MACE-MPA-0 (machine-learned potential) predicts that ZnSc2O (R3m) (remark: without LO-TO splitting) has a highest Γ-point phonon frequency of 371 cm-1.
DFT-HSE06 predicts that VRhSb (F-43m) (at 5 GPa) (remark: doubtful: the cells may be in different spin or electronic states, so their differences needn't come from the stated change; without LO-TO splitting) has a highest Γ-point phonon frequency of 205 cm-1.
SevenNet-l3i5 (machine-learned potential) predicts that L21 Co2FeAl (-1.2% uniaxial strain along [001]) (remark: without LO-TO splitting) has a highest Γ-point phonon frequency of 279 cm-1.
DFT-r2SCAN predicts that In3Al2P3As2 (Imm2) (on the lattice of In3Ga2P3As2) (remark: without LO-TO splitting) has a highest Γ-point phonon frequency of 416 cm-1.
PET-OMat-S (machine-learned potential) gives ZrRhPdAg (Pmmm) (remark: without LO-TO splitting) a highest Γ-point phonon frequency of 202 cm-1.
DFT-PBEsol gives Hf2S (P63/mmc) (+1.2% uniaxial strain along [11-20]) (remark: without LO-TO splitting) a highest Γ-point phonon frequency of 325 cm-1.
DFT-PBEsol predicts that TaTiSi (I4/mmm) (remark: without LO-TO splitting) has a highest Γ-point phonon frequency of 413 cm-1.
DFT-PBEsol gives Cu4SnBi (F-43m) (remark: without LO-TO splitting) a highest Γ-point phonon frequency of 238 cm-1.
DFT-r2SCAN predicts that SnGe3C2 (P3m1) (remark: without LO-TO splitting) has a highest Γ-point phonon frequency of 658 cm-1.
DFT-PBEsol predicts that SrCo2Ge2 (I4/mmm) (remark: without LO-TO splitting) has a highest Γ-point phonon frequency of 299 cm-1.
DFT-r2SCAN predicts that Pd7Ga (Fm-3m) (remark: without LO-TO splitting) has a highest Γ-point phonon frequency of 241 cm-1.
DFT-r2SCAN predicts that Y3Sc2Ga2N7 (R-3m) (remark: without LO-TO splitting) has a highest Γ-point phonon frequency of 636 cm-1.
DFT-PBEsol predicts that HfZn7 (Fm-3m) (remark: without LO-TO splitting) has a highest Γ-point phonon frequency of 209 cm-1.
PET-OMat-S (machine-learned potential) gives LaHfC (Pmmn) (remark: without LO-TO splitting) a highest Γ-point phonon frequency of 504 cm-1.
DFT-r2SCAN gives Ba6S5 (C2/m) (remark: without LO-TO splitting) a highest Γ-point phonon frequency of 208 cm-1.
DFT-r2SCAN predicts that ScInAl2N4 (R-3m) (at 10 GPa) (remark: without LO-TO splitting) has a highest Γ-point phonon frequency of 777 cm-1.
DFT-r2SCAN gives Ag2CO3 (P21/m) (remark: without LO-TO splitting) a highest Γ-point phonon frequency of 1516 cm-1.
SevenNet-l3i5 (machine-learned potential) gives AgNO3 (R-3c) (remark: without LO-TO splitting) a highest Γ-point phonon frequency of 1277 cm-1.
HSE06+D3 gives H4GeNCl3 (R3) (at 2 GPa) (remark: without LO-TO splitting) a highest Γ-point phonon frequency of 3447 cm-1.
PET-OMAD-S (machine-learned potential) gives ZrAuAl2 (P4/mmm) (remark: without LO-TO splitting) a highest Γ-point phonon frequency of 322 cm-1.
HISS gives CaYIr4 (F-43m) (+2% biaxial strain in the (001) plane) (remark: doubtful: the cell isn't fully relaxed; without LO-TO splitting) a highest Γ-point phonon frequency of 241 cm-1.
B3LYP predicts that NaGaAs (C2/m) (-3% biaxial strain in the (001) plane, other dimensions held) (remark: without LO-TO splitting) has a highest Γ-point phonon frequency of 278 cm-1.
PET-MAD-S 1.6 (machine-learned potential) gives Ag2HgSnS3Se (Cm) (-2% uniaxial strain along [010]) (remark: without LO-TO splitting) a highest Γ-point phonon frequency of 325 cm-1.
HSE06+D3 gives ZnAt2 (P-3m1) (remark: without LO-TO splitting) a highest Γ-point phonon frequency of 147 cm-1.